| Compound | Symmetry | Case | Theory | Remark | Result |
|---|---|---|---|---|---|
| Fr2CdSe2 | Ibam | neutral vacancy on the selenium sublattice, 30-atom supercell, referenced to the pure elements | PET-MAD-S 1.6 (machine-learned potential) | - | formation enthalpy 3.14 eV |
| Cs2Pt2NiSe4 (110) | Fmmm | 8.5 Å thin film | HLE16 | - | vacuum work function 4.87 eV |
| Na9Ag3Sb4O16 | P2 | - | HSE | - | average volume per atom 12.9 Å³/atom |
| NiCu3 (100) | I4/mmm | 5.3 Å thin film | r²SCAN | - | electronic density of states near the Fermi level (within about 0.2 eV) 0.627 states/eV per atom |
| Al2SSe2 | Imm2 | - | HSE | - | formation energy from the elements -1.05 eV per atom |
| BeZn3S2Se2 (11-20) | R3m | 7.6 Å thin film | HSE03 | - | theoretical energy gap 3.35 eV |
| Hf4C2SbAs | P-6m2 | zirconium substitutional on hafnium (site 1 of 2), 1/16 substitution | rev-vdW-DF2 | doubtful: it includes the strain energy of another functional's geometry | energy of substitution -0.04 eV |
| BaLa2MnS5 | I4/mcm | Zr substituting for La, 1 in 8 | B1WC | not the ground state | total magnetization of the cell 19 μ_B; largest atomic spin magnetic moment 4.127 μ_B |
| LiLa2TaO6 (11-20) | R-3 | 5.7 Å thin film | r²SCAN | - | E_vac − E_VBM 6.00 eV |
| MgLaPd2Ga | I-4m2 | neutral Ga-on-La antisite, 25-atom cell, from the pure elements | r²SCAN | - | formation enthalpy 2.12 eV |
| La8AsP3Te4 | R-3m | neutral arsenic-on-tellurium antisite (site 2 of 2), 32-atom supercell | optPBE-vdW | - | electronic density of states near the Fermi level (within about 0.4 eV) 0.440 states/eV per atom |
| chalcopyrite CuBSe2 | - | platinum substitutional on copper, 1/10 substitution | r²SCAN | - | total magnetization of the cell 1 μ_B; largest atomic spin magnetic moment 0.395 μ_B |
| TaMo2B2 | P4/mbm | - | DFT-LDA | - | electronic density of states near the Fermi level (within about 0.4 eV) 0.470 states/eV per atom |
| NbNi2Te2Se | P-1 | neutral selenium-on-niobium antisite, 36-atom supercell | HSE03 | - | electronic density of states near the Fermi level (within about 0.4 eV) 0.405 states/eV per atom |
| Sc8Bi3AsTe4 | R-3m | chlorine substitutional on tellurium (site 1 of 2), 1/8 substitution | r²SCAN | - | energy of substitution -0.08 eV |
| SrIrZnSn | R3m | - | GGA-PBEsol | - | theoretical energy gap 0.00 eV |
| NdP5 | P2_1/m | - | GGA-PBEsol | - | net magnetization 0.52 μB per atom |
| ScNiC2 | - | (100)-oriented film, roughly 8 Å in thickness, outermost Ni sites occupied by Fe | HISS | - | theoretical energy gap 0.00 eV |
| RbKCaH4 | I4mm | - | GGA-PBEsol | - | ε(0) 12.9 |
| Cs2Sr2AsBi | P4mm | tellurium substitutional on bismuth, 1/4 substitution | r²SCAN | - | cell length a 5.608 angstrom; length of lattice vector c 8.772 angstrom; average distance from the dopant site to its 5 nearest neighbors 3.446 angstrom; ΔV_atom/V_atom 0.087 % |
| Sn3O4 | P21/c | Ta substituting for Sn (3-fold site), 1 in 12 | r²SCAN+rVV10 | - | total magnetization of the cell 1 μ_B |
| Pt2CuZn (100) | I4/mmm | 7.9 Å thin film | r²SCAN+SOC | doubtful: it includes the strain energy of another functional's geometry | surface energy per unit area 1.90 J m⁻² |
| KFeAgF6 | C2 | neutral vacancy on the fluorine sublattice (site 2 of 3), 27-atom supercell, referenced to the pure elements | r²SCAN | - | formation enthalpy 2.28 eV |
| TaAl2 | Pnma | titanium substitutional on tantalum, 1/8 substitution | r²SCAN | - | cell length a 5.656 angstrom; lattice constant b 3.836 angstrom; length of lattice vector c 8.839 angstrom; average distance from the dopant site to its 12 nearest neighbors 2.835 angstrom; ΔV_atom/V_atom -0.128 % |